Simulation summary

With r2SCAN, we obtain for a neutral missing selenium atom in trigonal Zn<sub>2</sub>SeS (No. 156) (Se-rich limit) a ΔE<sub>f</sub> without atomic relaxation of 4.50 eV and a ΔM<sub>tot</sub> of 0.0 Bohr magnetons.

Calculations on a neutral missing gallium atom in cubic Ga<sub>7</sub>AlSb<sub>8</sub> (No. 216) (4a site (0, 0, 0), Ga-rich conditions) with r2SCAN+rVV10 yield a ΔE<sub>f</sub> without atomic relaxation of 2.74 eV.